## LaLuV$_2$O$_8$ (space group I-4m2)
LDA results
remark: doubtful: it includes the strain energy of another functional's geometry
formation energy referenced to the I41/amd phases of LaVO$_4$ and LuVO$_4$: 29.67 meV per atom